{"compound": "an As vacancy near the interface of Al2O3 on As-terminated GaAs(001)", "system": "3.6 Å into the GaAs from interface 1, the upper As-terminated (001) face of GaAs against Al2O3, at a site bonded to 4 Ga", "method": "HSE", "remark": "one site in one model; a metastable level; the defect moves or rebonds away from this site; not converged with the cell's size; this method missed its lab check", "(0/-1) charge transition level above the VBM of GaAs [eV]": 0.48, "(0/-1) charge transition level below the CBM of GaAs [eV]": 0.76, "(0/-1) charge transition level above the a-Al2O3 VBM [eV]": 4.44, "(0/-1) charge transition level below the CBM of amorphous Al2O3 [eV]": 0.99, "(-2/-3) charge transition level above the VBM of GaAs [eV]": 0.96, "(-2/-3) charge transition level below the CBM of GaAs [eV]": 0.29}
{"compound": "an As vacancy near the interface of pseudomorphic Al0.25Ga0.75As on GaAs(001)", "system": "5.0 Å into the Al0.25Ga0.75As from interface 1, at a site bonded to 1 Al + 3 Ga", "method": "HISS", "remark": "one site in one model; a metastable level in HSE06; includes a wider rearrangement of the stack; not converged with the cell's size; the same calculation in HSE06 missed its lab check", "(-1/-2) charge transition level above the VBM of GaAs [eV]": 1.40}
{"compound": "a Ga vacancy near the interface of HfO2 on GaAs(110)", "system": "1.1 Å into the GaAs from interface 2, the lower (110) face of GaAs against HfO2, at a site bonded to 3 As + 1 O", "method": "r²SCAN", "remark": "one site in one model; a metastable level in HSE06; includes a wider rearrangement of the stack; not converged with the cell's size; the same calculation in HSE06 missed its lab check", "(-2/-3) charge transition level above the VBM of GaAs [eV]": 0.16}